Computed values

CaGeO<sub>3</sub> wollastonite (P-1, triclinic), wavelength: 193, thickness: 2000, diameter: 50, bias: 3, gap: HSE06, bands: semilocal, electron mobility: 32 by a device simulation on DFT inputs (remark: with an input set by hand) => mobility of electrons in the photodiode 32.0 cm²/(V s)
InSiTe3 (P-31m) by AMSET (on HSE06's bands) => mobility of electrons in the photodiode 96.1 cm²/(V s), mobility of holes in the photodiode 146.8 cm²/(V s)
Cd<sub>4</sub>ZnS<sub>5</sub> (R3m, rhombohedral) by AMSET (on HSE06's bands) => mobility of electrons in the photodiode 235.3 cm²/(V s), mobility of holes in the photodiode 17.9 cm²/(V s)
Ca<sub>2</sub>HfO<sub>4</sub> (Pbam, orthorhombic) by AMSET (on r2SCAN's bands) => mobility of electrons in the photodiode 39.1 cm²/(V s), mobility of holes in the photodiode 4.4 cm²/(V s)
ZrGeTe<sub>4</sub> (Cmc2<sub>1</sub>, orthorhombic) by AMSET (on r2SCAN's bands) => mobility of electrons in the photodiode 163.6 cm²/(V s), mobility of holes in the photodiode 154.6 cm²/(V s)
AuAsS (Pca2<sub>1</sub>, orthorhombic), wavelength: 980, thickness: 1500, diameter: 20, bias: 2, gap: G0W0, bands: hse06 by AMSET (on HSE06's bands) => mobility of electrons in the photodiode 317.4 cm²/(V s), mobility of holes in the photodiode 107.1 cm²/(V s)
NaErP<sub>2</sub>S<sub>6</sub> (P-1, triclinic) by AMSET (on r2SCAN's bands) => mobility of electrons in the photodiode 7.2 cm²/(V s), mobility of holes in the photodiode 2.3 cm²/(V s)
HfTeO<sub>5</sub> (C2/c, monoclinic) by AMSET (on r2SCAN's bands) => mobility of electrons in the photodiode 50.3 cm²/(V s), mobility of holes in the photodiode 8.2 cm²/(V s)
K2MgGeTe4 (I-42m) by AMSET (on HSE06's bands) => mobility of electrons in the photodiode 48.2 cm²/(V s), mobility of holes in the photodiode 13.0 cm²/(V s)
LaSeI (Pmmn, orthorhombic), wavelength: 193, thickness: 2000, diameter: 50, bias: 3, gap: HSE06, bands: semilocal by AMSET (on r2SCAN's bands) => mobility of electrons in the photodiode 1.2 cm²/(V s), mobility of holes in the photodiode 11.4 cm²/(V s)
Cu<sub>2</sub>ZrSe<sub>3</sub> (C2/m, monoclinic) by AMSET (on HSE06's bands) => mobility of electrons in the photodiode 53.5 cm²/(V s), mobility of holes in the photodiode 104.2 cm²/(V s)
AuAlS<sub>2</sub> (R-3m, rhombohedral) by AMSET (on r2SCAN's bands) => mobility of electrons in the photodiode 362.9 cm²/(V s), mobility of holes in the photodiode 75.7 cm²/(V s)